According to r2SCAN+rVV10, the reaction Ga* + 3 F* + 2 CH3COOH(g) → Ga vacancy + GaF(CH3COO)2(g) + 2 HF(g) at a top Ga atom (originally bonded to 3 F and 2 O) on (010) surface of fluorinated β-Ga2O3, 11.6 F atoms/nm² (1.37 nm² cell) (remark: this method missed its lab check on which materials etch; the surface is metastable, as it has a lower form) has a total reaction energy per atom removed of 4.20 eV.